Calculated properties

InNaP2S3Se3 (#1), lattice fixed to that of NaAlP2Se3S3 / HSE06+D3 / theoretical smallest direct gap 2.966 eV
SSe3TeZn5 (#8), +2% (001) biaxial strain / r2SCAN0 / theoretical smallest direct gap 2.997 eV
disilver selenide (Ag2Se) (#62) / HSE06 (remark: doubtful) / theoretical smallest direct gap 0.386 eV; vs lab value: Ag2Se (P212121): band gap 0.08 eV (293 K)
Mg4N6NbP (#8), lattice fixed to that of Mg4AsPN6 / rVV10 / theoretical smallest direct gap 2.347 eV
Ga2AlNP2 (I-4m2), +1.5% uniaxial strain along [001] / HSE06 / theoretical smallest direct gap 1.403 eV
Ag2GaInO4 (#187) / HISS / theoretical smallest direct gap 3.560 eV
AgS3ScSr (#63), lattice fixed to that of SrScAgSe3 / r2SCANh / theoretical smallest direct gap 2.524 eV
AsKTe2 (#160) / GW (G0W0@r2SCAN) / theoretical smallest direct gap 1.741 eV
Cu2Se3Zr (#12) / r²SCAN / theoretical smallest direct gap 0.690 eV
GeMnRhTi (#216), +1.6% (001) biaxial strain / HISS / theoretical smallest direct gap 1.942 eV / energy relative to the unstrained cell 8.983 meV/atom / mean in-plane stress, positive in tension 6.813 GPa
Cs2Ac2SeS3 (Pm), +0.8% uniaxial strain along [100] / PBEsol / theoretical smallest direct gap 2.400 eV
BiLiO8W2 (#82) / HSE06 / theoretical smallest direct gap 4.656 eV